Calculated properties

| Crystal | Case | Method | Remark | Apparent activation barrier, referenced to the gas-phase reactant [eV] |
|---|---|---|---|---|
| the reaction H2O* → OH* + H* on Ru(0001) precovered with 6.9 CH3 per nm² | 1.02 nm² cell | rev-vdW-DF2 | this method missed its lab check on clean surfaces' barriers; any barrier to entering the layer is left out | 0.19 |